Simulation summary

pristine Mo(110), surface Mo atom (bonded to 10 Mo, and to C of the adsorbate; level with the adsorbate-free surface's top heavy atom) beside intact adsorbed CO2, 0.89 nm⁻² coverage
functional: r2SCAN ΔSCF on r2SCAN+rVV10 geometries
remark: at best metastable, as a reacted form is lower
Mo 3d5/2 binding energy (referenced to the Fermi level, calibrated to one measured line): 227.61 eV
Mo 3d5/2 core-level shift with respect to the substrate line: -0.28 eV
Mo 3d5/2 initial-state shift vs. the substrate line: -0.21 eV
core-hole screening contribution to the Mo 3d5/2 BE shift relative to the substrate signal: -0.07 eV